VZr2Hf2S10 [C2/m], neutral native sulfur interstitial, 30-site supercell | HSE06+D3(BJ) | DOS near EF (about ±0.4 eV): 0.045 states/eV per atom | spin polarization ratio near the Fermi energy: 50.10 % | M_tot per cell: 2 μ_B | largest on-site spin moment: 1.640 μ_B
PdPt2RuLa6 [R3] | HISS | DOS near EF (about ±0.4 eV): 0.641 states/eV per atom
LaPdIn2 [Cmcm], (001) surface, 11.2 Å film | r2SCAN+D3(BJ)+SOC (remark: doubtful: it includes the strain energy of another functional's geometry) | γ_surf: 1.31 J m⁻²
zinc-blende InAs [F-43m], neutral In vacancy, 32-atom cell | r2SCAN meta-GGA | average outward relaxation of the first-neighbor shell around the defect: -0.334 Å | largest displacement of a host atom: 0.334 Å
Co3Se4O10Cl2 [C2/m], neutral hydrogen interstitial, 38-site supercell | DFT (PBEsol) (remark: doubtful) | computed largest energy gap near the Fermi level: 0.323 eV
alpha-FeSi2 | HSE12 | DOS near EF (about ±0.4 eV): 0.247 states/eV per atom
ordered CdS0.2Se0.8 [I-4], neutral copper interstitial, 30-site supercell | r2SCAN meta-GGA | largest displacement of a host atom: 0.122 Å
TaInMn2O6 [R3], substitutional lead on the indium site, on 1 of 4 sublattice sites | vdW-DF-C09 | M_tot per cell: 1 μ_B | largest on-site spin moment: 4.453 μ_B
LaCaSr2Te4 [P2/m] | HSE06 hybrid DFT | heat of formation: -1.85 eV per atom
AlV3Zr2 [R-3m], neutral vanadium vacancy, 24-atom cell, chemical potentials of the pure elements | HSE06 hybrid DFT (remark: doubtful: it includes the strain energy of another functional's geometry) | formation enthalpy: 1.24 eV
SnInI3(0 0 1) [C2/m], 11.6 Å thick | HISS+SOC | computed band gap: 2.28 eV
Ag2HgI4 [I-42m], (101) surface, 17.0 Å film | DFT (PBEsol) | EA: 4.39 eV
4H-SiC [P63mc], Ag substituting for Si (site 1 of 2), 2.78% Ag | PBEsol+D3 | largest on-site spin moment: 0.274 μ_B
MgScRh4 [F-43m] | r2SCAN meta-GGA | DOS near EF (about ±0.4 eV): 0.782 states/eV per atom
AlScYMg(1 1 0) [F-43m], 10.0 Å thick | r2SCAN meta-GGA | nearest-neighbor distance averaged over all atoms: 3.037 Å | geometric slab thickness excluding atomic radii: 8.078 Å | separation of the closest pair of atoms: 2.999 Å
GaRh7 [Fm-3m], substitutional silicon on the gallium site, on 1 of 4 sublattice sites | HSE06 hybrid DFT | DOS near EF (about ±0.4 eV): 0.651 states/eV per atom